DFT (r2SCAN) gives Sc5AlN6 in P-3m1 an elastic constant C33 of 473.9 GPa, an elastic constant C44 of 153.5 GPa, a Poisson's ratio (Voigt–Reuss–Hill average) of 0.207, a longitudinal sound speed in the polycrystalline material of 10.09 km s⁻¹, a transverse wave speed cT in a polycrystalline solid of 6.131 km s⁻¹ and an elastic Debye temperature θD of 908.6 K.